DFT results

* tetragonal Zr8In (No. 139): DFT-PBEsol density of states within about 0.2 eV of the Fermi level 1.097 states/eV per atom, shear modulus (Hill average) 36.54 GPa, Young's modulus (Hill average) 97.65 GPa, elastic constant C11 146.6 GPa, elastic constant C12 75.02 GPa, elastic constant C13 84.49 GPa
* tetragonal Ti2Ge (No. 140), on the lattice of Hf2Ge: rev-vdW-DF2 density of states within about 0.2 eV of the Fermi level 0.697 states/eV per atom